[HSE06] KPt2Se3 (space group No. 166): computed energy band gap = 1.62 eV